orthorhombic Na₃MoO₄F in Pnma by r2SCAN meta-GGA (remark: without LO-TO splitting) → highest phonon wavenumber at q = 0 (without LO–TO splitting) 934 1/cm
Cr2Te2BrCl in Pmm2 by r²SCAN+rVV10 → vibrational Helmholtz free energy at 50 K 28 meV per atom, vibrational Helmholtz free energy at 100 K 23 meV per atom, vibrational Helmholtz free energy at 200 K 2 meV per atom, vibrational Helmholtz free energy at 298 K -31 meV per atom, vibrational Helmholtz free energy at 600 K -173 meV per atom, vibrational Helmholtz free energy at 1000 K -422 meV per atom
monoclinic ZnBeSe₂ in Cm, p-type carriers by HSE06 + spin-orbit coupling → maximum PF/τ at 300 K 6.8 ×10¹⁰ W/(m K² s), maximum PF/τ at 600 K 24 ×10¹⁰ W/(m K² s), maximum PF/τ at 900 K 45 ×10¹⁰ W/(m K² s)
NbTe3 in Cmcm by r²SCAN+rVV10 → electronic density of states N(E_F) with SO coupling 0.42 per eV per atom